First-principles data

## SiGe (Pmma, no. 51), (100) surface plane, H-terminated 3.9 Å slab
PBEsol results
film thickness t between the outermost non-hydrogen atom centers: 1.933 Å
shortest distance between non-H atoms: 2.338 Å